DFT results

compound	space group	case	functional	remark	result
Al4CoLa	Pmma	neutral aluminum-on-cobalt antisite defect (Al_Co), 24-atom simulation cell	GGA-PBEsol	-	density of electronic states g(E) within roughly 0.4 eV on either side of the Fermi level 0.448 states/eV per atom
ordered TaSi0.5Ge0.5	Pmmm	-	r²SCAN	-	density of electronic states g(E) within roughly 0.4 eV on either side of the Fermi level 0.410 states/eV per atom
PtTeSe	P3m1	-	PBE+D3(BJ)	-	density of electronic states g(E) within roughly 0.4 eV on either side of the Fermi level 0.325 states/eV per atom; ΔH_mix relative to PtSe2 (P-3m1) and PtTe2 (P-3m1) 4.968 meV atom⁻¹
Al3CuNi	P3m1	cobalt-on-nickel substitution (Co_Ni), dopant: Co, 25%	GGA-PBE	-	density of electronic states g(E) within roughly 0.4 eV on either side of the Fermi level 0.241 states/eV per atom
Si2CGe	P3m1	B substituting for Si (4-fold site), 1 in 18	GGA-PBEsol	doubtful	density of electronic states g(E) within roughly 0.4 eV on either side of the Fermi level 0.210 states/eV per atom
CoPd2NiGe4	Pm	-	GGA-PBEsol	-	density of electronic states g(E) within roughly 0.4 eV on either side of the Fermi level 0.326 states/eV per atom
IrO2	P42/mnm	-	rev-vdW-DF2	-	density of electronic states g(E) within roughly 0.4 eV on either side of the Fermi level 0.470 states/eV per atom
In9La2Mg	P-3m1	-	WC	-	density of electronic states g(E) within roughly 0.4 eV on either side of the Fermi level 0.499 states/eV per atom
LiO4Ti2	I4_1/amd	-	DFT-LDA	-	density of electronic states g(E) within roughly 0.4 eV on either side of the Fermi level 0.358 states/eV per atom
O9ReW2	P-3m1	tantalum-on-tungsten substitution (Ta_W), dopant: Ta, 25%	LAK	-	density of electronic states g(E) within roughly 0.4 eV on either side of the Fermi level 0.117 states/eV per atom
CuO	-	sheet	PBEsol+D3	-	density of electronic states g(E) within roughly 0.4 eV on either side of the Fermi level 0.442 states/eV per atom
CaNi4PbSi2	P-6m2	Cu substituting for Ni (7-fold site), 1 in 16	GGA-PBEsol	-	density of electronic states g(E) within roughly 0.4 eV on either side of the Fermi level 0.578 states/eV per atom